- In4GaAl3N8 (space group Pm): r2SCAN+rVV10+SOC computed widest band gap in the vicinity of the Fermi level 1.293 eV, computed electronic gap between occupied and empty levels 1.293 eV